We ran r²SCAN on double perovskite ReNiSr₂O₆ and found that its computed VBM–CBM gap is 0.00 eV.

We ran r²SCAN on Rh₄Mn₂Se₃S₅ [Cm, no. 8] and found that its computed VBM–CBM gap is 0.77 eV.

We ran HSE06 on CaPbLu2O5 [Cmcm] and found that its computed VBM–CBM gap is 3.95 eV.

When SnAl₂MgAs₄ [I4̄, no. 82] is calculated with HSE06, the computed VBM–CBM gap is 1.51 eV.